OsCl2F2 (space group Cmmm), 189Os Mössbauer spectrum
functional: r²SCAN+rVV10
Os Mössbauer quadrupole coupling constant e²qQ: 3.79 mm/s
V_zz(Os): 5.32 ×10²¹ V/m²
Os-site field-gradient asymmetry parameter: 0.74

Cu₂GaBS₄ (space group I4̄, No. 82), sulfur antisite on the gallium site
functional: HSE06 hybrid DFT
(1+/0) charge transition level above the VBM: 0.48 eV

Fe₂As/ZnO(0001)
functional: r²SCAN with HSE06 band edges
remark: this method failed its lab check
n-type Schottky barrier: -0.44 eV

Ca₃Ga₅ (space group Cmcm, No. 63)
functional: HSE06 + spin-orbit coupling
undoped Seebeck coefficient at room temperature: 5 μV K⁻¹

CaAu₂Ge₂ (space group I4/mmm, No. 139)
functional: r2SCAN meta-GGA
magnitude of e²qQ/h at the Au site: 48.1 MHz
highest NQR transition frequency for Au: 24.1 MHz

MgZn4Se5 (space group P3m1)
functional: r²SCAN + spin-orbit coupling
electrical conductivity per relaxation time σ/τ of the undoped material at 900 K: 3.1e-05 ×10¹⁸ per Ω m s

Ti₃NbC₄ (space group Cmmm, No. 65)
functional: r2SCAN meta-GGA
Ti a-axis RMS displacement at 298 K: 0.052 Å
rms displacement of Ti along the b axis at 298 K: 0.052 Å
root-mean-square displacement of titanium along the c axis at 298 K: 0.053 Å
Nb a-axis RMS displacement at 298 K: 0.050 Å
rms displacement of Nb along the b axis at 298 K: 0.050 Å
root-mean-square displacement of niobium along the c axis at 298 K: 0.048 Å

AgAuP₃ (space group C2/m, No. 12), 197Au Mössbauer parameters
functional: r2SCAN meta-GGA
gold quadrupole splitting Δ: -5.89 mm/s
V_zz(Au): -55.4 ×10²¹ V/m²
Au-site field-gradient asymmetry parameter: 0.11